Crystal	Space group	System	Method	Thermoelectric power at room temperature and a carrier density of 1e+18 cm⁻³ [uV/K]	Thermoelectric power at room temperature and a carrier density of 1e+19 cm⁻³ [uV/K]	Thermoelectric power at room temperature and a carrier density of 1e+20 cm⁻³ [uV/K]	Thermoelectric power at room temperature and a carrier density of 1e+21 cm⁻³ [uV/K]
tetragonal MgAl2Te4	#82	hole transport	r²SCAN with spin–orbit coupling	551	354	170	55